DFT results

At the one-shot HSE06 on r2SCAN+rVV10 orbitals and geometries level, a free-standing (211) film of 2 cation layers cut from antipolar orthorhombic (Pbca) Hf0.5Zr0.5O2 (indexed on a 10.0 × 5.2 × 5.1 Å cell, Hf and Zr in alternate planes, bare) (remark: not checked against measurements; it may have no barrier to the lower form; only metastable; the k-mesh can miss a band edge) shows an ionisation energy (face with the higher vacuum level) of 7.70 eV, an ionisation energy (face with the lower vacuum level) of 7.67 eV, an electron affinity (face with the higher vacuum level) of 2.41 eV, an electron affinity (face with the lower vacuum level) of 2.38 eV and a calculated band gap (counting any surface states) of 5.29 eV.
According to r2SCAN+rVV10, an unsupported (-111) nanosheet comprising 5 cationic layers of m-ZrO2 (P21/c) (at +3% biaxial strain, bare) (remark: not checked against measurements; the k-mesh can miss a band edge) has an ionisation energy (mean of both faces) of 6.71 eV, an electron affinity (mean of both faces) of 2.72 eV and a calculated band gap (counting any surface states) of 3.99 eV.
At the one-shot HSE06 on r2SCAN+rVV10 orbitals and geometries level, a slab model of the orthorhombic Pca21 HfO2 (001) surface (free-standing, 6 cation layers) (polar axis c, with 1 × (O replaced by N on the positive face and O replaced by F on the negative face) per 26 Å² cell) (remark: not checked against measurements; the k-mesh can miss a band edge) shows an ionisation energy (polarization's positive face) of 7.64 eV, an ionisation energy (polarization's negative face) of 7.97 eV, an electron affinity (polarization's positive face) of 2.84 eV, an electron affinity (polarization's negative face) of 3.17 eV and a calculated band gap (counting any surface states) of 4.80 eV.